Calculations on interstitially incorporated Fe in amorphous HfO<sub>2</sub> (net charge +2, mean of per-cell minimum-energy sites) with DFT (r2SCAN) (remark: this method missed its lab check; a learned potential made the glass) yield a nearest-neighbor distance of Fe of 1.91 Å.

Calculations on Fe on Ge's site at the 90° Shockley partial in Ge (Fd-3m) (Burgers vector 1/6⟨112⟩, line along ⟨110⟩, glide plane (111), core structure: glide set, with the double-period reconstruction, one defect per 16.1 Å of line) with DFT (r2SCAN) yield a nearest-neighbor distance of Fe in bulk, q = -1 of 2.41 Å, a Löwdin charge of Fe in the bulk, charge state -1 of 1.01 e and a local magnetic moment of Fe in the bulk host, charge state -1 (Hirshfeld partitioning) of 3.52 μ_B.